Compound & Theory & Remark & Nearest Mo neighbor distance at the minimum-energy binding site [angstrom] & Adatom z coordinate at its ground-state site, with the clean surface's topmost atom at z = 0 [angstrom] & Bader charge in the most favourable adsorption site [e] & Hirshfeld spin moment (absolute value) of the adsorbed atom at its global-minimum adsorption site [Bohr magnetons] \\
\hline
a single Co adatom on Mo(110) with Ta in a quarter of its top layer & r2SCAN+rVV10 & functionals disagree on its spin; the added element's arrangement is assumed & 2.42 & 1.73 & -0.28 & 2.01 \\